r2SCAN+U predicts that CoTiTeO6 [P-31c, No. 163] (T/K = 600) has a lattice contribution to the thermal conductivity parallel to a of 3.5 W/(m K), a LTC along the b-axis of 3.5 W/(m K) and a LTC along the c-axis of 2.9 W/(m K). r2SCAN+U gives strontium manganese pyrophosphate [P21/c, No. 14] (T/K = 300) a κph of 2.1 W/(m K), a phonon thermal conductivity of the isotopically pure crystal of 2.1 W/(m K), a lattice thermal conductivity at a crystallite size of 100 nm of 1.7 W/(m K), a phonon thermal diffusivity Dph of 1.0 mm²/s, a volumetric specific heat at constant volume of 2.11 MJ/(m³ K) and a heat-capacity-weighted mean anharmonic linewidth relative to frequency (%) of 2.3. DFT (r2SCAN) predicts that HfTi3O8 [P-1] (at 600 K) has a lattice contribution to the thermal conductivity parallel to a of 2.6 W/(m K), a LTC along the b-axis of 2.5 W/(m K) and a LTC along the c-axis of 2.8 W/(m K). r2SCAN+rVV10 gives Ba2CrS3 [Pnma, No. 62] (T/K = 300) a lattice contribution to the thermal conductivity parallel to a of 1.6 W/(m K), a LTC along the b-axis of 2.6 W/(m K) and a LTC along the c-axis of 1.3 W/(m K). r2SCAN+rVV10 gives copper germanate [C2/m, No. 12] (T/K = 600) a lattice contribution to the thermal conductivity parallel to a of 2.6 W/(m K), a LTC along the b-axis of 13 W/(m K) and a LTC along the c-axis of 2.1 W/(m K). DFT (r2SCAN) gives Zn2GeAs4 [Pnma, No. 62] (T/K = 600) a κph of 2.4 W/(m K), a phonon thermal conductivity of the isotopically pure crystal of 2.4 W/(m K), a lattice thermal conductivity at a crystallite size of 100 nm of 1.6 W/(m K), a phonon thermal diffusivity Dph of 1.3 mm²/s, a volumetric specific heat at constant volume of 1.88 MJ/(m³ K) and a heat-capacity-weighted mean anharmonic linewidth relative to frequency (%) of 3.4. DFT (r2SCAN) predicts that MgZnGeO4 [P4122] (at 300 K) has a κph of 17 W/(m K), a phonon thermal conductivity of the isotopically pure crystal of 18 W/(m K), a lattice thermal conductivity at a crystallite size of 100 nm of 8.0 W/(m K), a phonon thermal diffusivity Dph of 5.9 mm²/s, a volumetric specific heat at constant volume of 2.94 MJ/(m³ K) and a heat-capacity-weighted mean anharmonic linewidth relative to frequency (%) of 1.2. r2SCAN+U gives Sr5Mn5O13 [P4/m] (at 300 K) a κph of 4.1 W/(m K), a phonon thermal conductivity of the isotopically pure crystal of 4.1 W/(m K), a lattice thermal conductivity at a crystallite size of 100 nm of 3.1 W/(m K), a phonon thermal diffusivity Dph of 1.5 mm²/s, a volumetric specific heat at constant volume of 2.73 MJ/(m³ K) and a heat-capacity-weighted mean anharmonic linewidth relative to frequency (%) of 2.2.